Calculated properties

According to r2SCAN meta-GGA, Co1 Si1 Th1 (space group P63/mmc) has a volume of 19.3 A^3/atom. At the r2SCAN meta-GGA level, RbNaMg2F6 (space group Pmc21) shows a total magnetic moment per atom of 0.00 μ_B/atom.